## GeSi3 (P-4m2), interstitial Mg, an ordered alloy
HSE06 hybrid DFT results
Mg–Si nearest-neighbour bond length for charge +2: 2.52 Å
Mg–Si nearest-neighbour bond length for charge +1: 2.52 Å